Simulation summary

- (010)-oriented Cd3S2Te surface in Fdd2, 12.8 Å film: r²SCAN-L ionization potential 5.8 eV
- ordered Hf0.4Zr0.6Se0.8Te1.2 in Cm: DFT (r2SCAN) density of states within about 0.4 eV of the Fermi level 0.204 states/eV per atom
- Cu4Ag4Pt5Ru in P1: HSEsol (remark: doubtful: it includes the strain energy of another functional's geometry) energy of mixing from Pt3Ag2Cu2 and Ru3Ag2Cu2 in the C2/m structure 9.171 meV/atom
- orthorhombic-II hafnium dioxide, point defect Mg_{Hf}, 1 in 8: hybrid DFT (HSE06) (remark: doubtful: it includes the strain energy of another functional's geometry) substitution energy 8.2 eV
- Cu3N in Pm-3m, Nb substituting for Cu, 1 in 24: DFT-LDA (remark: doubtful: it includes the strain energy of another functional's geometry) substitution energy 0.9 eV
- ordered Mg0.4Cd0.6S0.6Te0.4 in Cm, neutral point defect V_{Te} (next to 1 Cd and 3 Mg), 30-atom cell, from the pure elements: DFT (PBEsol) formation energy 2.7 eV
- MoNbO5 in P4/nmm, point defect F_{O} (next to 1 Nb), 1 in 20: PBEsol+U density of states within about 0.4 eV of the Fermi level 0.342 states/eV per atom
- La2Y2Sc2O9 in Cm, neutral Sc-on-Y antisite (7-fold site), 30-atom cell, from the pure elements: DFT (PBEsol) (remark: doubtful: a reported test of magnetic order or of stability may not show what is said of it) formation energy -0.2 eV
- ordered SrZnIn2.5Ga0.5 in Amm2: DFT-LDA (remark: doubtful: it includes the strain energy of another functional's geometry) formation energy -0.4 eV/atom
- CuPdMg3 in Cmcm: PET-OMat-S (machine-learned potential) shear modulus (Hill average) 26.76 GPa, Young's modulus (Hill average) 70.04 GPa, Poisson's ratio (Hill average) 0.308, longitudinal speed of sound in a polycrystal 4.534 km/s, transverse speed of sound in a polycrystal 2.386 km/s, elastic Debye temperature 308.0 K
- AlSr, (11-20) slab, about 9 Å thick, with Ga for the outermost Al: optB88-vdW work function 3.2 eV
- (10-10)-oriented TbLiSe2 surface in R-3m, 4.7 Å film: PET-OMat-S (machine-learned potential) surface energy 0.6 J/m2
- AuCu3Ni5 in Imm2: DFT (PBEsol) density 10.99 g/cm³, mean distance to the nearest neighbour 2.445 Å, lattice constant a 3.568 Å, lattice constant b 7.592 Å, lattice constant c 7.594 Å, mean distance from Cu to its 12 nearest neighbours 2.535 Å
- (100)-oriented Al8Rh surface in I4/mmm, 4.2 Å film: DFT (PBEsol) surface energy 1.3 J/m2
- PtPdSi in P4/nmm: DFT (PBEsol) bulk modulus 202 GPa
- (100)-oriented Rb2N3I surface in P4/mbm, 9.3 Å film: DFT (r2SCAN) surface energy 0.2 J/m2